| formula | space group | system | expt. | theory | remark | enthalpy of formation [eV/atom] |
|---|---|---|---|---|---|---|
| Sn3SSeTe | P3m1 | - | - | r²SCAN+rVV10 | - | -0.39 |
| AlNb2 | P63/mmc | - | - | GGA-PBEsol | - | -0.18 |
| Sr3WV2O9 | P63/mmc | - | - | PBE+U | - | -2.84 |
| LaFe4P12 | Im-3 | - | - | GGA-PBE | - | -0.64 |
| NiAg | R-3m | - | - | GGA-PBEsol | - | 0.27 |
| monoclinic barium bismuthate | C2/m | - | - | r²SCAN | doubtful: it includes the strain energy of another functional's geometry | -2.03 |
| La2CoZn8 | P4/mmm | - | - | GGA-PBE | - | -0.10 |
| Hf3Ge3N8 | R-3m | - | - | MACE-MPA-0 (machine-learned potential) | - | -0.76 |
| Ga5N2P2As | I-4m2 | - | - | GGA-PBEsol | - | -0.23 |
| YMgGe | Cmcm | - | - | MACE-MPA-0 (machine-learned potential) | - | -0.59 |
| Ca2CdH6 | I4/mmm | - | - | PET-OMAD-S (machine-learned potential) | - | -0.31 |
| CaPbZr2O6 | P4/mmm | - | - | r²SCAN | doubtful: it includes the strain energy of another functional's geometry | -3.09 |
| La2YLuO6 | Pm | - | - | r²SCAN | doubtful: it includes the strain energy of another functional's geometry | -3.80 |
| HfCrN2 | P3m1 | - | - | GGA-PBE | doubtful: it includes the strain energy of another functional's geometry | -0.76 |
| AlBNP | R3m | - | - | PET-OMat-S (machine-learned potential) | - | -0.78 |
| NiTi2 | Fm-3m | - | NiTi2 (Fd-3m): formation enthalpy = -80.4 kJ/mol (298 K) | r²SCAN | doubtful: it includes the strain energy of another functional's geometry | 0.08 |
| RuNi2Al | Fm-3m | - | - | GGA-PBEsol | - | -0.13 |
| CsGaOTe | Pmm2 | - | - | GGA-PBE | doubtful: it includes the strain energy of another functional's geometry | -0.95 |
| KInH2O2 | Pm | - | - | GGA-PBEsol | - | -1.12 |
| Sr2ZrRuO6 | P4/mmm | - | - | GGA-PBE | doubtful: it includes the strain energy of another functional's geometry | -2.63 |
| C15 ZrFe2 | Fd-3m | - | formation enthalpy = -75 kJ/mol | GGA-PBEsol | - | -0.31 |
| TaNbMo2P4 | Pmm2 | - | - | r²SCAN | - | -0.87 |
| HfZr3N4 | Pm-3m | - | - | WC | - | -2.19 |
| Mn2SSe | R-3m | magnetic ordering: ferromagnetic | - | GGA-PBE | - | -0.41 |